First-principles data

K5Sr2As3 [I4/mmm], (100) surface, 10.8 Å film by DFT-PBEsol -> surface energy σ 0.4 J m⁻²
Cd2SSe(110) [P4/mmm], film thickness 10.9 Å by RPBE (remark: doubtful: it includes the strain energy of another functional's geometry) -> surface energy σ 0.0 J m⁻²
Cu3Ni(111) [Pm-3m], film thickness 6.1 Å by EAM (force field) -> surface energy σ 1.5 J m⁻²
TiNbO4(100) [I-4m2], film thickness 7.8 Å by DFT-PBEsol -> surface energy σ 0.7 J m⁻²